DFT results

Al<sub>6</sub>CuNi<sub>2</sub>Pt<sub>3</sub> (space group Cmmm) by DFT (r2SCAN) => volume 13.4 Å³ per atom
C<sub>8</sub>H<sub>4</sub>N<sub>2</sub> (space group P2<sub>1</sub>/c), P = 3 GPa by rVV10 => electron band mass 1.29 m0
AuNiPd<sub>4</sub>Sn<sub>4</sub> (space group Pm) by DFT-PBEsol => lowest optical phonon frequency at Γ (imaginary shown as negative) 39.72 cm-1
B<sub>4</sub>Fe<sub>4</sub>La<sub>2</sub>Rh (space group Fmmm) by DFT-PBEsol => volume 12.4 Å³ per atom
CuMn<sub>2</sub>Se<sub>4</sub> (space group Fd-3m), parallel (FM) spin order by WC => magnetic moment 0.76 Bohr magnetons per atom
NiPtPdCu (space group F-43m) by DFT-PBEsol => lowest optical phonon frequency at Γ (imaginary shown as negative) 139.0 cm-1
double perovskite Ba<sub>2</sub>O<sub>6</sub>SbY (space group Fm-3m), +2.25% shear deformation between [110] and [001] by DFT (r2SCAN) => theoretical smallest valence-to-conduction band gap at the same k-point 4.663 eV
tetragonal SrHfO3 (space group I4/mcm), +0.75% uniaxial strain along [110] by GLLB-SC (remark: doubtful) => orientationally averaged effective hole mass (harmonic average) 2.503 m0
SiTiZr (space group P4/nmm) by DFT-PBEsol => DOS near E<sub>F</sub> (about ±0.2 eV) 0.709 states/eV per atom
TaAs2 (space group C2/m), +2% biaxial strain in the (001) plane, other dimensions held by DFT (r2SCAN) => average nearest-neighbour interatomic distance 2.638 Å, shortest Ta nearest-neighbour distance 2.689 Å, largest Ta–ligand distance in the first coordination shell 3.490 Å
IrPdSi2 (space group Pmc21) by DFT (r2SCAN) => volume 14.5 Å³ per atom
Fe<sub>9</sub>Ge (space group C2/m), +1.6% uniaxial strain parallel to [001] by PBEsol+DMFT => largest long-lived d-shell local moment in the paramagnetic state 2.165 Bohr magnetons, instantaneous d-shell moment (maximum over sites) 2.512 Bohr magnetons
ordered RhAl<sub>0.625</sub>Ga<sub>0.375</sub> (space group R3) by PET-OMAD-S+D3(BJ) (machine-learned potential) => volume 13.2 Å³ per atom
beta-GaS (space group P63/mmc), at 4 GPa by HSE06+D3 => theoretical energy band gap 2.04 eV [experiment: GaS (P63/mmc) at ambient pressure: band gap = 2.5 eV]
Ag<sub>2</sub>Ba<sub>2</sub>SeTe<sub>2</sub> (space group C2/m) by r²SCAN+D3(BJ) => orientationally averaged effective hole mass (harmonic average) 0.414 m0
MoNbSe<sub>8</sub>Ti<sub>2</sub> (space group Cm) by r²SCAN+rVV10 => volume 21.9 Å³ per atom